Calculated properties

With MS-B86bl, we obtain for trigonal GePd2 in P31m a density of states within about 0.4 eV of the Fermi level of 0.244 states/eV per atom.
With OFR2, we obtain for triclinic Hf14Ir19Pd2Sc14 in P1 (well-separated dopants) a density of states within about 0.4 eV of the Fermi level of 0.408 states/eV per atom.
Calculations on La2Rh4AuAs3 in P-4m2 with HISS (remark: doubtful: the average over energy may be far from the value at the Fermi level itself, and can even change the other way) yield a density of states within about 0.4 eV of the Fermi level of 0.333 states/eV per atom.
With LAK, we obtain for Si substituting for Al (site 2 of 3) in InAl3N2P2 in P3m1 (1 in 12) a density of states within about 0.4 eV of the Fermi level of 0.119 states/eV per atom.